{"formula": "D019 trititanium aluminide", "case": "Mg dopant on a Ti site, -2.25% biaxial strain in the (0001) plane, 1/18 doping", "xc": "DFT-PBEsol", "substitution energy E_sub [eV]": 1.04}
{"formula": "ordered Cd0.5Mg0.25Zn0.25S0.75Te0.25", "sg": "Pm", "case": "In dopant on a Cd site (next to 3 S and 1 Te), 1 out of 8", "xc": "DFT (LDA)", "remark": "doubtful: it includes the strain energy of another functional's geometry", "substitution energy E_sub [eV]": 0.95}
{"formula": "ordered PtAl0.25Ga1.75", "sg": "P-43m", "case": "Cd dopant on a Ga site (site 2 of 3), 1 out of 28", "xc": "DFT-PBEsol", "remark": "doubtful", "substitution energy E_sub [eV]": 0.65}
{"formula": "aluminum antimonide (AlSb)", "sg": "P3m1", "case": "Ge dopant on an Al site, 1 out of 18", "xc": "DFT-PBE", "remark": "doubtful", "substitution energy E_sub [eV]": 1.00}
{"formula": "Ta2HfC3", "sg": "C2/m", "case": "O dopant on a C site (site 1 of 2), 1 out of 15", "xc": "MACE-MPA-0 (machine-learned potential)", "substitution energy E_sub [eV]": -2.47}
{"formula": "CsCl-type ruthenium monosilicide", "sg": "Pm-3m", "case": "As dopant on a Si site, 1 out of 16", "xc": "DFT-PBE", "remark": "doubtful: it includes the strain energy of another functional's geometry", "substitution energy E_sub [eV]": 1.58}
{"formula": "lanthanum hexaboride (LaB6)", "sg": "Pm-3m", "case": "Zr dopant on a La site, 1 out of 4", "xc": "DFT-r2SCAN", "remark": "doubtful", "substitution energy E_sub [eV]": 3.35}
{"formula": "ordered Ga0.4Al0.6As", "sg": "Cm", "case": "Si dopant on a Ga site (site 2 of 2), 1 out of 6", "xc": "DFT-r2SCAN", "remark": "doubtful", "substitution energy E_sub [eV]": 1.84}
{"formula": "Ti3TaSi4", "sg": "Pmmm", "case": "Sn dopant on a Ta site, 1 out of 4", "xc": "PET-OMat-S (machine-learned potential)", "substitution energy E_sub [eV]": 1.75}
{"formula": "AlGaInAs3", "sg": "Pm", "case": "Pb dopant on an Al site (site 1 of 2), 1 out of 4", "xc": "DFT (LDA)", "remark": "doubtful: it includes the strain energy of another functional's geometry", "substitution energy E_sub [eV]": 1.71}
{"formula": "InAlGaP3", "sg": "P3m1", "case": "Hg dopant on an Al site, 1 out of 4", "xc": "PBE+D4", "remark": "doubtful: it includes the strain energy of another functional's geometry", "substitution energy E_sub [eV]": 2.26}
{"formula": "ordered Hf0.25Zr0.25Ti0.5O2", "sg": "Imm2", "case": "Ta dopant on a Ti site (site 1 of 2), 1 out of 6", "xc": "PET-OMat-S (machine-learned potential)", "substitution energy E_sub [eV]": 0.07}
{"formula": "Sc3In2N5", "sg": "R-3m", "case": "Sn substituting for In, 1 in 6", "xc": "DFT-PBEsol", "remark": "doubtful", "substitution energy E_sub [eV]": 0.64}
{"formula": "ordered Sn0.25Ge0.625Si0.125", "sg": "P3m1", "case": "As dopant on a Sn site (next to 3 Ge and 1 Si), 1 out of 8", "xc": "DFT-r2SCAN", "remark": "doubtful: it includes the strain energy of another functional's geometry", "substitution energy E_sub [eV]": 0.28}
{"formula": "ordered Ge0.75Si0.25O2", "sg": "C2", "case": "In dopant on a Ge site (site 2 of 2), 1 out of 6", "xc": "PBEsol+D3(BJ)", "remark": "doubtful: it includes the strain energy of another functional's geometry", "substitution energy E_sub [eV]": 3.66}
{"formula": "SiGe", "sg": "I-4m2", "case": "As substituting for Ge (next to 2 Ge and 2 Si), under -0.8% of biaxial strain in the (001) plane, 1 in 15", "xc": "DFT-PBEsol", "substitution energy E_sub [eV]": 0.48}
{"formula": "novgorodovaite (CaCH2O3Cl)", "case": "Sc dopant on a Ca site, 1 out of 4", "xc": "SevenNet-l3i5 (machine-learned potential)", "substitution energy E_sub [eV]": 0.36}
{"formula": "ordered Ge0.25Si0.75", "sg": "Pmc2_1", "case": "Ga dopant on a Ge site, 1 out of 8", "xc": "PET-OMat-S (machine-learned potential)", "substitution energy E_sub [eV]": 0.32}
{"formula": "iridium disulfide (IrS2)", "sg": "Pnma", "case": "P dopant on a S site (site 4 of 4), 1 out of 32", "xc": "DFT-PBEsol", "substitution energy E_sub [eV]": 0.64}
{"formula": "ordered CdSe0.5Te0.5", "sg": "P-4m2", "case": "As dopant on a Se site, 1 out of 8", "xc": "PET-OMat-S (machine-learned potential)", "substitution energy E_sub [eV]": 1.48}
{"formula": "In2Ga4P3As3", "sg": "P3m1", "case": "Sn substituting for In (next to 4 As), 1 in 6", "xc": "PBE+D3(BJ)", "remark": "doubtful: it includes the strain energy of another functional's geometry", "substitution energy E_sub [eV]": 0.69}
{"formula": "ordered AlP0.5Sb0.5", "sg": "P-4m2", "case": "Zn dopant on an Al site, 1 out of 16", "xc": "DFT (LDA)", "remark": "doubtful: it includes the strain energy of another functional's geometry", "substitution energy E_sub [eV]": 1.04}
{"formula": "Ag2Nb4O11", "sg": "R3c", "case": "N substituting for O (site 5 of 5), 1 in 22", "xc": "DFT-PBEsol", "substitution energy E_sub [eV]": 4.72}
{"formula": "MoTi4N5", "sg": "C2/m", "case": "C dopant on a N site (next to 2 Mo and 4 Ti), 1 out of 15", "xc": "DFT-r2SCAN", "remark": "doubtful: it includes the strain energy of another functional's geometry", "substitution energy E_sub [eV]": 1.16}